At the DFT (r2SCAN) level, Hf3Zr4P8 (space group C2/m) shows a minimum hafnium–phosphorus bond distance d_min of 2.60 Å and a minimum zirconium–phosphorus bond distance d_min of 2.62 Å.
At the DFT (r2SCAN) level, Rh5GeB2 (space group Immm) shows a V_zz at the Ge nucleus of 7.04 ×10²¹ V/m², an asymmetry parameter of the electric field gradient at Ge of 0.48, a Ge NQCC (absolute value) of 33.3 MHz, a position of the highest-frequency peak in the germanium NQR spectrum of 5.45 MHz, a V_zz at the B nucleus of 0.17 ×10²¹ V/m² and an asymmetry parameter of the electric field gradient at B of 0.21.
According to DFT (r2SCAN), Cu4In3Sn (space group Pmm2) has an average QTAIM charge of Cu of -0.32 e, an average QTAIM charge of In of 0.35 e and an average QTAIM charge of Sn of 0.23 e.
According to DFT (r2SCAN), TaV2Fe3 (space group P4/mmm) has a calculated band gap of 0.00 eV.
According to DFT (r2SCAN), SrGaOsO5 (space group C2/c) has a mean Bader atomic volume of strontium of 16.5 Å³, a mean Bader atomic volume of gallium of 8.9 Å³, a mean Bader atomic volume of osmium of 10.7 Å³ and a mean Bader atomic volume of oxygen of 13.7 Å³.
At the r²SCAN+rVV10 level, RbMgNpBr6 (space group P-31c) shows an in-plane (ab) hole effective mass of 20 m₀.
At the r²SCAN+rVV10 level, C7H11N3O3 (space group P-1) shows a convex hull distance ΔE_hull of 167 meV/atom, a cohesive energy per atom of 4.64 eV atom⁻¹ and a D_calc of 1.50 g/cm3.
At the DFT (r2SCAN) level, Ca8Ga2Ge (space group C2/m) shows a logarithmic volume derivative of the magnetic moment of 0.76 and a hydrostatic bulk modulus of 26.3 GPa.
According to DFT (r2SCAN), Fe3Ni3Pd2 (space group Pmmm) has a mean Bader atomic volume of iron of 10.8 Å³, a mean Bader atomic volume of nickel of 11.6 Å³ and a mean Bader atomic volume of palladium of 15.7 Å³.
According to DFT (r2SCAN), NiCu3 (space group Pnma) has a G of 63.6 GPa, a tensile modulus of 171 GPa, a Poisson's ratio of 0.34, a D_calc of 9.29 g/cm3, a hydrostatic bulk modulus of 179 GPa and a universal anisotropy factor A_U of 0.34.
According to r²SCAN shifted to the HSE06 gap, SrAu2P4 (space group Fddd) has a RI at 589 nm (along a) of 4.11, a b-axis refractive index at 589 nm of 4.83 and an index of refraction for c-polarized light (589 nm) of 3.79.
According to DFT (r2SCAN), LiRhGeO4 (space group Imma) has a CBM effective mass of 0.84 m₀.
According to r²SCAN+U, cobalt(II) niobate (space group C2/m) has a hole effective mass at 12° from the normal to the bc plane of 2.5 m₀, a m_h* (12° from c) of 6.0 m₀ and a b-axis hole effective mass of 11 m₀.
At the GW (G0W0 from r²SCAN) level, Cu2HgSiSe3S (space group Cm) shows a quasiparticle renormalization factor Z at the VBM of 0.67 and a quasiparticle weight at the conduction band minimum of 0.72.
According to DFT (r2SCAN), La3ThN4 (space group Cmmm) has an occupation n_5d per La atom of 1.5, an occupied La 5d band centre relative to E_F of -2.55 eV, an occupation n_4f per La atom of 0.2, an occupied La 4f band centre relative to E_F of -2.35 eV, an occupation n_6d per Th atom of 1.8 and an occupied Th 6d band centre relative to E_F of -2.92 eV.
According to r²SCAN+U, BaBi2CoO2(PO4)2 (space group P21/c) has a CBM effective mass of 1.60 m₀.
At the DFT (r2SCAN) level, LaCo2PN (space group Cmcm) shows a ΔE_f of -0.86 eV atom⁻¹.
According to DFT (r2SCAN), HgAl2S4 (space group Fd-3m) has a bulk-to-shear modulus ratio of 2.51, a longitudinal sound velocity v_L of 5.40 km s⁻¹, a shear wave velocity of 2.75 km s⁻¹, an average acoustic velocity of 3.09 km s⁻¹, a Debye temperature of 341 K and a theoretical minimum κ_L of 0.83 W/mK.
According to DFT (r2SCAN), AgIn2Ga2 (space group Ibam) has an Ag 4d partial density of states at the Fermi level per eV per Ag atom of 0.052, an In 5s partial density of states at the Fermi level per eV per In atom of 0.055, an In 5p partial density of states at the Fermi level per eV per In atom of 0.29, a Ga 4s partial density of states at the Fermi level per eV per Ga atom of 0.060 and a Ga 4p partial density of states at the Fermi level per eV per Ga atom of 0.38.
At the DFT (r2SCAN) level, Sc2HfAs2 (space group P4/mbm) shows a G of 70.0 GPa, a tensile modulus of 172 GPa, a Poisson's ratio of 0.23, a D_calc of 7.18 g/cm3, a hydrostatic bulk modulus of 105 GPa and a universal anisotropy factor A_U of 0.05.
According to r²SCAN+rVV10, Cs4CuAgAs2 (space group C2/m) has a splitting of the top two valence bands of 0.45 eV.
According to DFT (r2SCAN), CrPdPt3 (space group C2/m) has a Pd NQCC (absolute value) of 30.4 MHz and a position of the highest-frequency peak in the palladium NQR spectrum of 8.99 MHz.
According to DFT (r2SCAN), ZrAl2Ge (space group I4/mmm) has a Zr 4d partial density of states at the Fermi level per eV per Zr atom of 0.77, an Al 3p partial density of states at the Fermi level per eV per Al atom of 0.11, a Ge 4s partial density of states at the Fermi level per eV per Ge atom of 0.015 and a Ge 4p partial density of states at the Fermi level per eV per Ge atom of 0.42.
According to r²SCAN+rVV10, Sr2Mg2Bi3 (space group C2/m) has a band gap pressure coefficient of 31.6 meV/GPa, a calculated hydrostatic deformation potential of the gap (dE_g/dlnV) of -1.12 eV, a calculated logarithmic volume derivative of the minimum direct bandgap of -0.82 eV and a hydrostatic bulk modulus of 35.5 GPa.